one hydrogen atom at an oxygen vacancy site in amorphous InGaZnO4 with a low density of 5.24 g/cm³, per-site values, averaged
functional: HISS
remark: a learned potential made the glass; not checked against measurements; some of its traps are shallow in r2SCAN, and may ionise in a larger cell
charge-state transition level (-/+) under the CBM: -0.17 eV
E_C − ε(+1/-1) after any downhill hop in each charge state: -0.29 eV